Hf4SbTe in P4/nmm by r2SCAN meta-GGA -> formation enthalpy -0.4 eV per atom
In (indium metal) in P4/mmm, #123 by r2SCAN+rVV10 -> formation enthalpy 0.0 eV per atom
rocksaline MgMoN2, (0001) surface by r2SCAN meta-GGA -> ionization energy 3.6 eV
In4SnSe2S6 in Pmma, #51 by HSE06 hybrid DFT -> computed Eg (direct) 1.57 eV